Computed values

Within DFT-r2SCAN, GaTh2GeTe2 (Immm) is found to have a magnetic moment per atom of 0.00 μB per atom. the cesium aluminum titanium fluoride CsAl2Ti2F15 (R-3c) was studied in DFT-r2SCAN, where its magnetic moment per atom equals 0.00 μB per atom. Mo8Ge8Si7As (I4mm) was studied in DFT-r2SCAN, where its magnetic moment per atom equals 0.00 μB per atom. HPO3 (P21) was studied in r2SCAN+U+rVV10, where its magnetic moment per atom equals 0.00 μB per atom. Within DFT-HSE06, K3Cu3As2S6 (R32) is found to have a magnetic moment per atom of 0.00 μB per atom. AlP (aluminium phosphide) (P6_3) was studied in DFT-r2SCAN, where its magnetic moment per atom equals 0.00 μB per atom. Within DFT-r2SCAN, the lutetium copper titanium oxide Lu15CuTi16O56 (C2/m) is found to have a magnetic moment per atom of 0.00 μB per atom. mullite-type Bi2Ga4O9 was studied in r2SCANh, where its magnetic moment per atom equals 0.00 μB per atom. Within DFT-r2SCAN, the cerium aluminum nitride CeAl2N3 (Cmc2_1) (remark: the magnetic order is undecided) is found to have a magnetic moment per atom of 0.00 μB per atom. the titanium platinum boride Ti5Pt2B8 (Immm) was studied in DFT-r2SCAN, where its magnetic moment per atom equals 0.00 μB per atom. NaLuF4 (P3) was studied in DFT-r2SCAN, where its magnetic moment per atom equals 0.00 μB per atom. Na26Li2Mg24RhBi25 (P2) was studied in DFT-r2SCAN (remark: the magnetic order is undecided), where its magnetic moment per atom equals 0.01 μB per atom. W4IrB4 (C2/m) was studied in DFT-r2SCAN, where its magnetic moment per atom equals 0.00 μB per atom. Sr6ZnFe2WO14 (C2) was studied in r2SCAN+U (remark: the magnetic order is undecided), where its magnetic moment per atom equals 0.33 μB per atom. the cesium potassium lutetium hydride Cs2KLuH6 (Fm-3m) was studied in DFT-r2SCAN, where its magnetic moment per atom equals 0.00 μB per atom. RbCa2La2BiFe2TiO12 (P-1) was studied in DFT-r2SCAN (remark: the magnetic order is undecided), where its magnetic moment per atom equals 0.24 μB per atom. Within DFT-r2SCAN, ZrNb2WMoO13 (Pm) is found to have a magnetic moment per atom of 0.00 μB per atom. Within DFT-r2SCAN, the Pa-Cu-Au compound Pa2CuAu3 (Imm2) is found to have a magnetic moment per atom of 0.00 μB per atom. Within DFT-r2SCAN, the erbium copper beryllium silicide Er6Cu6BeSi5 (P31m) (remark: 4f moments left out; the magnetic order is undecided) is found to have a magnetic moment per atom of 0.04 μB per atom. Within DFT-r2SCAN, the manganese cobalt iridium boride Mn2Co8Ir10B (P-6m2) is found to have a magnetic moment per atom of 0.00 μB per atom. Within DFT-HSE06, La2NH3 (I-42d) is found to have a magnetic moment per atom of 0.00 μB per atom. the hafnium nickel silicide Hf3Ni4Si4 (Immm) was studied in DFT-r2SCAN, where its magnetic moment per atom equals 0.00 μB per atom. Within DFT-r2SCAN, the nickel hydride Ni2H (Pbcn) (remark: the magnetic order is undecided) is found to have a magnetic moment per atom of 0.24 μB per atom. Within DFT-PBEsol, Sr3InGa3O6(AsO4)2 (P321) is found to have a magnetic moment per atom of 0.00 μB per atom.